Computed values

compound	symmetry	case	functional	remark	result
Cl4Cs2I2Tc	I4/mmm	neutral Va(Tc) defect, 36-atom cell	MS1	-	average DOS within approximately ±0.4 eV of the Fermi level 0.624 states/eV per atom
ZrTi3V8	P3m1	-	HSE06	doubtful: it relaxed to a cell whose proportions differ from the given one's by over 8%	average DOS within approximately ±0.4 eV of the Fermi level 0.975 states/eV per atom
Hf2N6Ti3V	Pm	neutral vanadium-on-Ti antisite (site 1 of 3), 24-atom cell	r²SCAN+rVV10	-	average DOS within approximately ±0.4 eV of the Fermi level 0.400 states/eV per atom; spin polarization near E_F 11.40 %; net μ_spin per cell 4.979 μ_B; largest local magnetic moment (spin contribution) 1.793 μ_B
dizirconium silicide (Zr2Si)	I4/mcm	Nb(Zr) defect, 1 in 16	HISS	-	average DOS within approximately ±0.4 eV of the Fermi level 0.325 states/eV per atom
Mg14ZnSi	P-6m2	neutral Mg vacancy (next to 10 Mg and 2 Zn), 32-atom cell	r²SCAN+rVV10	-	average DOS within approximately ±0.4 eV of the Fermi level 0.369 states/eV per atom
Mo3TaW	I4mm	vanadium at the W position, 1 in 5	r2SCAN	-	average DOS within approximately ±0.4 eV of the Fermi level 0.409 states/eV per atom
Cu3Au-type MnNi3	-	Mo(Ni) defect, 1 in 24	r2SCAN	doubtful: the average over energy may be far from the value at the Fermi level itself, and can even change the other way	average DOS within approximately ±0.4 eV of the Fermi level 0.647 states/eV per atom
CNTa2	P-3m1	P(N) defect, 1 in 8	r2SCAN	-	average DOS within approximately ±0.4 eV of the Fermi level 0.399 states/eV per atom
BaGaO8P2	C2/m	-	optB88-vdW	-	average DOS within approximately ±0.4 eV of the Fermi level 0.685 states/eV per atom
AuNiPdZn3	I4/mmm	-	LDA	-	average DOS within approximately ±0.4 eV of the Fermi level 0.333 states/eV per atom
GaMgZn	C2/m	-	LDA	-	average DOS within approximately ±0.4 eV of the Fermi level 0.306 states/eV per atom
TaWSe4	Pmma	neutral W vacancy, 24-atom cell	HISS	doubtful: the cells may differ in a second way, such as a distortion that only some of them made, so their differences needn't come from the stated change	average DOS within approximately ±0.4 eV of the Fermi level 0.212 states/eV per atom
CGe4Si11	Pm	-	GFN1-xTB (tight binding)	-	average DOS within approximately ±0.4 eV of the Fermi level 0.138 states/eV per atom
LaMnOTe2	C2/m	I substituting for Te (3-fold site), 1 in 12	mBEEF	not the ground state	average DOS within approximately ±0.4 eV of the Fermi level 0.206 states/eV per atom; net μ_spin per cell 25.68 μ_B; largest local magnetic moment (spin contribution) 4.383 μ_B
CrN4Ti3	Pmmm	neutral Va(Cr) defect, 32-atom cell	r2SCAN	-	average DOS within approximately ±0.4 eV of the Fermi level 0.374 states/eV per atom; spin polarization near E_F -7.57 %; largest local magnetic moment (spin contribution) 2.456 μ_B
MgTi2O4	Fd-3m	-	HSE12	-	average DOS within approximately ±0.4 eV of the Fermi level 0.236 states/eV per atom
Fe6Ni5Pd	Cmmm	-	HSE06	-	average DOS within approximately ±0.4 eV of the Fermi level 0.401 states/eV per atom; spin polarization near E_F -49.96 %; largest local magnetic moment (spin contribution) 3.295 μ_B
Al6Y	P4/nbm	Sr(Y) defect, 1 in 4	MGGAC	-	average DOS within approximately ±0.4 eV of the Fermi level 0.245 states/eV per atom
B4Co4Fe3Ni	Cmm2	neutral Ni(Co) defect (next to 4 B, 3 Co, 5 Fe and 3 Ni), 36-atom cell	HSEsol	-	average DOS within approximately ±0.4 eV of the Fermi level 0.234 states/eV per atom; spin polarization near E_F -3.19 %; net μ_spin per cell 42.3 μ_B; largest local magnetic moment (spin contribution) 2.956 μ_B
BaLaO5Ti2	P4/mmm	neutral La(i) defect, 36-atom cell	r²SCAN+SOC	-	average DOS within approximately ±0.4 eV of the Fermi level 0.368 states/eV per atom
BInP2	P3m1	-	HSE03	-	average DOS within approximately ±0.4 eV of the Fermi level 0.067 states/eV per atom
L12 Pt3Al	-	Bi substituting for Al, 1 in 8	LDA	-	average DOS within approximately ±0.4 eV of the Fermi level 0.559 states/eV per atom
La2P2Pd5	P4/mmm	neutral P(i) defect, 36-atom cell	SCAN+rVV10	-	average DOS within approximately ±0.4 eV of the Fermi level 0.298 states/eV per atom
Fe3Al4	C2/m	Au substituting for Fe (next to 8 Al and 4 Fe), 5.56% Au	r2SCAN	-	average DOS within approximately ±0.4 eV of the Fermi level 0.383 states/eV per atom; spin polarization near E_F -32.05 %; net μ_spin per cell 32.41 μ_B; largest local magnetic moment (spin contribution) 2.294 μ_B